Simulation summary

Task: estimate the G0W0@r2SCAN result for BeP$_{2}$O$_{6}$ in C2.
Answer: smallest direct energy gap from single-shot GW with r²SCAN orbitals and eigenvalues 10.29 eV and difference between the direct and fundamental band gaps (G0W0 from r2SCAN) 0.31 eV

Task: estimate the r2SCAN+rVV10 result for Mn9Se8Br2 in P2.
Answer: net spin moment 0.00 Bohr magnetons per atom